When In substituting for Zn (site 1 of 3) in Cd2HgZn3S6 (space group P3m1) (1 in 12) is calculated with HSE06, the theoretical widest band gap in the vicinity of the Fermi level is 1.379 eV and the theoretical occupied-unoccupied gap is 0.000 eV.
We ran r2SCAN+D3(BJ)-ATM on a Zn atom occupying an Al lattice site in CaAl2B2O7 (space group R32) (1 in 8) and found that its theoretical widest band gap in the vicinity of the Fermi level is 5.075 eV and its theoretical occupied-unoccupied gap is 0.000 eV.
We ran BEEF-vdW on a Sn atom occupying an In lattice site in a sheet of In2Po5 (1 in 10) and found that its theoretical widest band gap in the vicinity of the Fermi level is 0.376 eV and its theoretical occupied-unoccupied gap is 0.000 eV.
We ran sX-LDA on SnPt2S2Se4 (space group C2/m) and found that its theoretical widest band gap in the vicinity of the Fermi level is 0.569 eV and its theoretical occupied-unoccupied gap is 0.569 eV.